DFT results

| Compound | Space group | Case | Functional | Remark | Result |
|---|---|---|---|---|---|
| C₁₈H₁₀CuN₄O₄ | P1̄, No. 2 | (011̄) face, terminated by H (out of CuCONH) over CH, CH (out of C₂H), C (out of C₂H), N, C, CuCON (out of CuCONH) and C, from the bulk band edges | r²SCAN+rVV10 | - | electron affinity (EA) 3.89 eV |
| ScAgSrSe₃ | Pnma, No. 62 | Se vacancy, site 4c at 0.12 0.25 0.87, in the growth that favours it most | r²SCAN with HSE06 band edges | further charges may be stable | E_form at the VBM (q = +2) 1.20 eV; E_form at the VBM (q = +1) 1.53 eV; E_form at the VBM (q = 0) 1.67 eV |